[r²SCAN] cubic perovskite SrFeO3 (Pm-3m), -1.5% biaxial strain in the (110) plane: softest optical mode frequency at q = 0 (negative if unstable) = 167.1 1/cm
[GGA-PBEsol] Cu2PtNb (P4/mmm, #123): softest optical mode frequency at q = 0 (negative if unstable) = 82.26 1/cm
[HSE06] InPd3 (Pm-3m, #221), +1.5% isotropic strain within the (111) plane: softest optical mode frequency at q = 0 (negative if unstable) = 109.1 1/cm
[r²SCAN] HfSiO4 (I41/amd, #141), +2% isotropic strain within the (001) plane: softest optical mode frequency at q = 0 (negative if unstable) = 154.3 1/cm, average electronic part of the relative permittivity = 3.689, static refractive index n(0) averaged over directions = 1.921, birefringence (ne − no) = 0.066 [measured: unstrained HfSiO4 (phase not stated): electronic permittivity 3.8]
[PET-MAD-S 1.6 (machine-learned potential)] Ca4Mg2SbAsBi2 (Cm, #8): softest optical mode frequency at q = 0 (negative if unstable) = 48.97 1/cm
[PET-MAD-S 1.6 (machine-learned potential)] Sc2N (P63mc, #186), +3.6% isotropic strain within the (11-20) plane: softest optical mode frequency at q = 0 (negative if unstable) = 53.82 1/cm
[PET-MAD-S 1.6 (machine-learned potential)] Bi2SnCdK2 (P3m1, #156), in the unit cell of K2PbSnBi2: softest optical mode frequency at q = 0 (negative if unstable) = 22.07 1/cm
[PET-OMAD-S (machine-learned potential)] In4P2AsSb (P3m1), -1% biaxial strain in the (0001) plane: softest optical mode frequency at q = 0 (negative if unstable) = 30.47 1/cm
[r2SCAN+D3(BJ)] NSe2O (P-1, #2), P = 0.5 GPa: softest optical mode frequency at q = 0 (negative if unstable) = 40.27 1/cm
[r2SCAN+D3(BJ)] TiHf2S2Se4 (P3m1, #156): softest optical mode frequency at q = 0 (negative if unstable) = 19.26 1/cm
[PET-MAD-S 1.6 (machine-learned potential)] TaGe2 (Fddd, #70): softest optical mode frequency at q = 0 (negative if unstable) = 89.16 1/cm
[r2SCAN+D3(BJ)] TaMoSSe3 (P3m1): softest optical mode frequency at q = 0 (negative if unstable) = 22.64 1/cm
[r²SCAN] gamma-MoC (P-6m2, #187), +1% isotropic strain within the (10-10) plane: softest optical mode frequency at q = 0 (negative if unstable) = 482.7 1/cm
[GGA-PBEsol] GaAlCdSe3Te (P1, #1), +3% (100) biaxial strain, out-of-plane dimension fixed: softest optical mode frequency at q = 0 (negative if unstable) = 56.48 1/cm, average electronic part of the relative permittivity = 7.400, static refractive index n(0) averaged over directions = 2.720
[HSEsol] Ba2Sb (Fm-3m, #225): softest optical mode frequency at q = 0 (negative if unstable) = 78.87 1/cm
[GAM] Ca4P2ClBr (P2/m, #10): softest optical mode frequency at q = 0 (negative if unstable) = 57.91 1/cm, average electronic part of the relative permittivity = 5.071, static refractive index n(0) averaged over directions = 2.252
[GGA-PBEsol] Fr2CuAgTiS4 (C222), -1% uniaxial strain along [010]: softest optical mode frequency at q = 0 (negative if unstable) = 24.63 1/cm, average electronic part of the relative permittivity = 5.664, static refractive index n(0) averaged over directions = 2.380
[r²SCAN] Au3PSe4 (I-42m): softest optical mode frequency at q = 0 (negative if unstable) = -33.03 1/cm
[MACE-MPA-0 (machine-learned potential)] Rh4W (I4/mmm, #139): softest optical mode frequency at q = 0 (negative if unstable) = 92.37 1/cm
[HSE06] FeV3 (Pm-3n, #223), -2.25% (001) biaxial strain, out-of-plane dimension fixed: softest optical mode frequency at q = 0 (negative if unstable) = 182.6 1/cm
[GGA-PBEsol] RbNaTe (F-43m, #216) (remark: doubtful): softest optical mode frequency at q = 0 (negative if unstable) = 100.8 1/cm
[r²SCAN] Pd2MgCaO6 (Amm2, #38): softest optical mode frequency at q = 0 (negative if unstable) = 121.7 1/cm
[GGA-PBEsol] ScV5 (Cmmm), on the lattice of ScMo5: softest optical mode frequency at q = 0 (negative if unstable) = 69.41 1/cm
[MACE-MPA-0+D3(BJ) (machine-learned potential)] ScAgS2 (P-4m2, #115): softest optical mode frequency at q = 0 (negative if unstable) = 18.25 1/cm